InSbSe3 [Pnma], Mn on In's site / the study of a defect in HSE06 (with r2SCAN's lattice and size correction) / E_C − E_D (HSE06): 1.37 eV / HSE06 defect acceptor level above the VBM: 0.70 eV / distance of the deepest charge transition level from the closer band edge, calculated with HSE06: 0.70 eV
Cl4Gd2S [C2/c] / r²SCAN / formation energy per atom: -2.55 eV per atom
C15 ZrCo2 [Fd-3m] / r2SCAN, from the Fermi surface / average plasma frequency: 3.21 eV
Al2Co (331) [Fd-3m], no spin / r²SCAN / surface energy per unit area: 1.98 J m-2
MgZr4N5 [I4/m], (001) surface / LDA / workfunction: 2.51 eV
IrSeSn [P21/c] / r2SCAN+rVV10 / net magnetic moment μ: 0.00 μB/atom
BiNaRb2Se4 [I-42m] / a fit to the RPA's screening (on r2SCAN's bands) / range-separation parameter: 1.12 Å⁻¹
Cl48Cs8K8Pb15Rh [P-1] / r2SCAN+rVV10 / mean atomic volume: 32.1 Å3/atom
Mg2MoO4 [P4122] / r2SCAN+U / calculated minimum direct band gap: 1.79 eV
ZnAl2 [P-3m1] / r2SCAN, from the Fermi surface / average plasma frequency: 11.09 eV
Ca4CoO6 [R-3c] / r2SCAN+U / surface oxygen vacancy formation energy: 1.87 eV
CoCuHf2Sn2 (001) [I-42d], no spin / r²SCAN (remark: may be polar) / surface energy per unit area: 1.98 J m-2
GaNi3Pt4 [I4/mmm] / r²SCAN / signed spin polarisation of the current (majority +, minority −): 34 % / ħω_p (minimum over directions): 4.21 eV / intraband plasma frequency maximised over crystal directions: 4.83 eV / resistivity × mean free path (ρλ): 10.8 10⁻¹⁶ Ω m² / ρλ figure of merit along the optimum axis: 9.8 10⁻¹⁶ Ω m² / resistivity–mean free path product along the least favorable axis: 13.6 10⁻¹⁶ Ω m²
Th2Al [I4/mcm], (310) surface / r²SCAN / workfunction: 3.35 eV
Bi4Se7Si [P-3m1], H_i defect / r2SCAN+rVV10, against HSE06's band edges / formation energy of interstitial H⁺ with the Fermi level at the valence band maximum: -1.09 eV
InSiTe3 [P-31m], In_Te defect / the study of a defect in DD-RSH-CAM (in r2SCAN+rVV10's lattice) / depth of the defect donor level below the conduction band edge (DD-RSH-CAM functional): 0.03 eV / defect acceptor ionization energy E_A − E_V from DD-RSH-CAM: 1.03 eV / DD-RSH-CAM depth of the defect's deepest level from the nearer band edge: 0.38 eV
MoRb2S4 [Pnma] / r²SCAN / net magnetic moment μ: 0.00 μB/atom
Pd2Pt5Zn [I4/mmm] / r²SCAN / mean atomic volume: 14.9 Å3/atom
Cu2MgSiTe4 [I-4] / r2SCAN+rVV10 / crystal density: 5.22 g cm⁻³ / energy above the convex hull of competing phases: 39 meV per atom / E_coh per atom: 3.42 eV per atom
ordered Mg0.25Zn0.75Se [P-43m] / HSE06 / calculated E_g: 2.64 eV
BiCaRh (201) [Pnma] / GGA-PBEsol / surface energy per unit area: 0.88 J m-2
Cu2HgS2Se2Sn [C2] / r²SCAN / formation energy per atom: -0.36 eV per atom
ScRhO3 [Pnma], (121) surface / r²SCAN / surface energy per unit area: 1.76 J m-2
CaZrV2O8 [I-4m2] / r²SCAN / crystal density: 3.97 g cm⁻³ / energy above the convex hull of competing phases: -11 meV per atom / E_coh per atom: 6.37 eV per atom
CGa3N3Si (160) [Pmn21] / r²SCAN / surface energy per unit area: 2.17 J m-2
NiPb24Sn7Te32 [R3m] / r2SCAN+rVV10 / crystal density: 7.66 g cm⁻³ / energy above the convex hull of competing phases: 26 meV per atom / E_coh per atom: 3.28 eV per atom / DOS(E_F): 0.00 per eV per atom
HfMgO3 [R3c] / HSE06 / calculated minimum direct band gap: 6.98 eV
CuLaOS [P4/nmm] / r²SCAN / crystal density: 6.15 g cm⁻³ / energy above the convex hull of competing phases: -21 meV per atom / E_coh per atom: 5.67 eV per atom; vs measured: density 6.14 g/cm³ (measured density)
Au3Bi2KNa2 [R-3m], no spin / r2SCAN+rVV10 / crystal density: 8.60 g cm⁻³ / E_coh per atom: 2.83 eV per atom / DOS(E_F): 0.01 per eV per atom
rock-salt GeTe / rev-vdW-DF2 / calculated minimum direct band gap: 0.37 eV
K2ZnSe2 [Ibam] / r²SCAN / crystal density: 3.40 g cm⁻³ / energy above the convex hull of competing phases: -48 meV per atom / E_coh per atom: 2.88 eV per atom
FO3Rb7 [Cmcm] / r²SCAN / K_0: 25 GPa